Calculated properties

We ran r2SCAN+D3(BJ) on SiSb in R3m and found that its G_Hill is 21.94 GPa, its E_VRH is 53.03 GPa, its second-order elastic constant C11 is 112.7 GPa, its second-order elastic constant C12 is 26.83 GPa and its second-order elastic constant C13 is 10.33 GPa.
When intermetallic Co3Ru2Cu2 in C2/m (using the Co3Ni2Cu2 cell parameters) is calculated with r²SCAN, the calculated band-gap energy is 0.00 eV.
When intermetallic Ag6Au2In in Immm is calculated with r2SCAN+rVV10, the electronic density of states near the Fermi level (within about 0.2 eV) is 0.252 states/eV per atom.
When Cd6S2Se3Te in Cm ((001)-plane biaxial strain: +0.8%) is calculated with r²SCAN, the atomic volume is 28.8 A^3/atom.
We ran HSE06 on SnCd2STe2 in P-3m1 and found that its electronic density of states near the Fermi level (within about 0.2 eV) is 0.113 states/eV per atom.
When intermetallic Ag5Ni3 in Amm2 is calculated with PBEsol, the formation energy from the elements is 0.16 eV atom⁻¹.
When the cadmium mercury sulfide Cd2HgS3 in Cc is calculated with PBEsol, the θD from the mean sound velocity is 197.2 K.
When intermetallic ZrRh4Ga3 in R-3m ((0001)-plane biaxial strain: +1%) is calculated with PET-MAD-S 1.6 (machine-learned potential), the atomic volume is 14.8 A^3/atom.